Computed values

## a-InGaZnO4 (cooling rate 3 K/ps), O atom (bonded to 1 In and 3 Zn at 1.99 to 2.13 Å), quenched sample no. 7, free of defects
LAK on r²SCAN geometries results
remark: such values missed their lab check; a learned potential made the glass
NQCC C_Q for ¹⁷O: 2.36 MHz